* BaLaZr2O5 [P4/mmm]: PBEsol+U atomic volume 15.0 A^3/atom
* Pt3AuZn2 [P4/mmm]: DFT-HSE06 density of states within about 0.4 eV of the Fermi energy 0.241 states/eV per atom
* ordered Mg0.5Zn0.25Cd0.25Se [I-4]: MACE-MPA-0 (machine-learned potential) softest optical mode frequency at q = 0 (negative if unstable) 59.63 cm^-1
* ordered Sr0.5Ca0.5O [P4/mmm]: r2SCAN+SOC atomic volume 15.7 A^3/atom
* Ca3SeC3 [P-6m2], [0001] axis strained by -2.25%, remaining dimensions unchanged: rev-vdW-DF2 calculated band-gap energy 1.11 eV
* zinc-blende CdS, under uniaxial strain of +1% in the [110] direction: PET-OMAD-S (machine-learned potential) energy difference ΔE with respect to the unstrained lattice 0.366 meV atom⁻¹, uniaxial stress (tension positive) 0.472 GPa
* L12 CrNi3, under uniaxial strain of +2% in the [001] direction: DFT-HSE06 (remark: doubtful; without LO-TO splitting) ω_max(Γ) 298 cm^-1
* Al5AsSb4 [R3m]: DFT (LDA) calculated band-gap energy 0.54 eV